First-principles data

Si$_6$C$_3$Sn$_2$Ge (space group Fmm2, orthorhombic) was studied in r2SCAN meta-GGA, where its average distance from Ge to its 2 nearest neighbors equals 2.028 Å.
Sn$_5$GeSi$_4$C$_2$ (space group Cm, monoclinic) was studied in r2SCAN meta-GGA, where its average distance from Ge to its 2 nearest neighbors equals 2.144 Å and its average distance from Sn to its 2 nearest neighbors equals 2.546 Å.
Within r2SCAN meta-GGA, Zr$_3$Ge$_3$Ta$_2$C$_2$ (space group Fmmm, orthorhombic) is found to have an average distance from Ge to its 2 nearest neighbors of 2.140 Å.
Within r2SCAN meta-GGA, Cd$_2$SiGeP$_2$Bi$_2$ (space group C2, monoclinic) is found to have an average distance from Ge to its 2 nearest neighbors of 2.404 Å and an average distance from Si to its 2 nearest neighbors of 2.291 Å.